{"formula": "hexagonal HfMoAs", "sg": "P6̄2m", "xc": "r²SCAN", "mean density of states in a window of roughly ±0.2 eV centred on EF [states/eV per atom]": 0.347}
{"formula": "Au2Cu", "sg": "I4/mmm", "xc": "r²SCAN", "mean density of states in a window of roughly ±0.2 eV centred on EF [states/eV per atom]": 0.256, "average electron speed at the Fermi level [10⁵ m/s]": 11.07}
{"formula": "TiMo3", "sg": "Cmmm", "xc": "WC", "mean density of states in a window of roughly ±0.2 eV centred on EF [states/eV per atom]": 0.897, "average electron speed at the Fermi level [10⁵ m/s]": 4.350}
{"formula": "cubic PtZnIn(110)", "sg": "F4̄3m", "case": "4.3 Å thick film", "xc": "r²SCAN+SOC", "mean density of states in a window of roughly ±0.2 eV centred on EF [states/eV per atom]": 0.337}
{"formula": "tetragonal UNi₂As₂(100)", "sg": "P4/nmm", "case": "6.2 Å thick film", "xc": "r²SCAN", "mean density of states in a window of roughly ±0.2 eV centred on EF [states/eV per atom]": 0.822, "spin polarisation in the vicinity of the Fermi level [%]": 44.18, "maximum local spin moment [Bohr magnetons]": 2.594}
{"formula": "tetragonal TiTa₈", "sg": "I4/mmm", "xc": "r²SCAN+SOC", "mean density of states in a window of roughly ±0.2 eV centred on EF [states/eV per atom]": 1.483}
{"formula": "In2AuCoSb2", "case": "(11-20) film, about 9 Å thick (on the ordered crystal's own axes)", "xc": "rev-vdW-DF2", "mean density of states in a window of roughly ±0.2 eV centred on EF [states/eV per atom]": 0.584}
{"formula": "rhombohedral SrCaRhGa(112̄0)", "sg": "R3m", "case": "8.5 Å thick film", "xc": "GGA-PBEsol", "remark": "doubtful", "mean density of states in a window of roughly ±0.2 eV centred on EF [states/eV per atom]": 0.653}